Computed values

amorphous Ga-Zn mixed oxide with a molar Ga-to-Zn ratio of 1:5, Zn atom (bonded to 4 O; 3.75 Å from the defect) at an O vacancy (charge 0; the missing O was bonded to 4 Zn; nearest metals Zn at 1.6 Å, Zn at 1.7 Å, Zn at 1.7 Å, Zn at 1.9 Å and Zn at 3.7 Å) | HSE06 on r²SCAN geometries (remark: such values missed their lab check; a learned potential made the glass) | ⁶⁷Zn quadrupole coupling C_Q (eQV_zz/h) -16.0 MHz
wurtzite AlN in P63mc, Pt on Al's site | DD-RSH-CAM | ZPL (h⁺ capture at q = -1) 3.39 eV | reorganization energy for hole capture by the q = -1 defect 0.60 eV | average phonon energy for hole capture in charge state -1 78 meV | Huang–Rhys factor (lower bound) for hole capture in the -1 charge state 7.8 | classical activation energy for non-radiative capture of a hole by the defect with charge -1 3.20 eV | emission maximum assuming radiative hole capture by a center of charge -1 2.78 eV
NH2/OH/NH-terminated amorphous Si2N2O (1.7, 3.4 and 3.4 groups/nm², respectively), reaction N-H* + Ge2H6 → N-GeH3* + GeH4, surface cell area 1.18 nm² | HSE06-D3(BJ)//r²SCAN+rVV10 (remark: r2SCAN+rVV10 missed its lab check on barriers; a higher saddle may lie on the way; an approximate top, which may be no true saddle; its edge-sharing tetrahedra may be unusually reactive; one patch of a glass that a learned potential made; the slab has a lower form) | transition-state energy relative to the adsorbed state 1.77 eV | energy of the transition state with respect to the separated reactants 1.17 eV
amorphous SiO2 (densified), reaction Si-O + H2O → Si-OH + H-O of one molecule with one Si-O bond, local geometry of one site selected for a low transition state: Si–O 1.65 Å, Si–O–Si 123°, 4 O nearest neighbours at the attacked Si, 2 Si at the leaving O | PBE0-D3(BJ) on r²SCAN+rVV10 geometries (remark: not checked against measurements; the glass is a bond-switching model) | energy of the pre-reaction complex relative to the gas-phase molecule and the bare glass -0.44 eV